At the rev-vdW-DF2 level, solid In2(NMe2)4(Me)2 (molecular crystal, space group P21/c, 4 formula units per primitive cell, hypothetical packing copied from the Ga analogue, an ordered model of a disordered crystal) (remark: the real compound may be bridged, and far less volatile) shows an average length of the In–N bonds of 2.197 angstrom, an average length of the In–C bonds of 2.171 angstrom, a smallest intermolecular C–H separation of 2.77 angstrom, a smallest intermolecular N–H separation of 2.67 angstrom, an intermolecular d$_{min}$(H···H) of 2.31 angstrom and a smallest intermolecular In–C separation of 3.98 angstrom.